crystal  symmetry  system  theory  remark  E_surf [J/m^2]
AlNaSi2C3  P42/mmc  (111) slab  r2SCAN  -  1.01
osmium lead antimonide (Os4PbSb12)  Im-3  (310) slab  r2SCAN  -  0.86
CoGa4  R-3m  (10-11) surface, no spin  r2SCAN  -  0.64
palladium monoselenide (PdSe)  R-3m  (0001) slab  r2SCAN  -  0.15
thallium zinc chloride (Tl3ZnCl5)  I4/mcm  (110) slab  r²SCAN+rVV10  -  0.29
Fe3PtB  Pm-3m  (211) surface  r2SCAN  -  1.52
LiPt2Al  Fm-3m  (110) surface  r²SCAN+rVV10  -  1.67
zirconium osmium tungsten nitride (Zr24OsW7N48)  Cm  (021) slab  r2SCAN  -  0.99
tantalum vanadium nitride (Ta3VN4)  P-6m2  (10-11) slab  r2SCAN  -  2.93
cadmium zinc telluride (CdZnTe2)  R3m  (01-15) slab  r²SCAN+rVV10  may be polar  0.50
Ag5Hg2In5S12O48  P2  (11-1) slab  r2SCAN  perhaps lowered by a distortion  0.49
germanium disulphide (GeS2)  I212121  (011) slab  r²SCAN+rVV10  -  0.21
Ni7In2GaN2  Amm2  (001) surface, no spin  r2SCAN  -  1.02
Na14Cd3Sb4O20  P-1  (01-1) surface  r2SCAN  -  1.02
paratellurite (tellurium(IV) oxide)  -  (100) slab  r²SCAN+rVV10  -  0.65
Na3Ge3TaSi2O14  P1  (120) slab  r2SCAN  -  1.19
CdF2·2H2O  C2221  (100) slab  r²SCAN+rVV10  -  0.48
C2O7S  P21  (100) slab  r²SCAN+rVV10  -  0.14
Ti-Ta-Cu-Hg compound Ti8Ta24CuHg7  P4mm  (001) slab  r2SCAN  -  1.04
V-W-Ir-Pt compound V2W2IrPt3  I-4m2  (112) slab  r2SCAN  -  2.90
bismuth tin niobium sulfide (BiSnNb2S4)  P21/c  (100) slab  r²SCAN+rVV10  -  0.21
HfTaCN  P63mc  (10-12) surface  r2SCAN  -  2.63
Hf-Zn compound HfZn  Cmcm  (112) slab  PBEsol  -  1.99
Pd5B2  C2/c  (310) surface  r2SCAN  -  1.62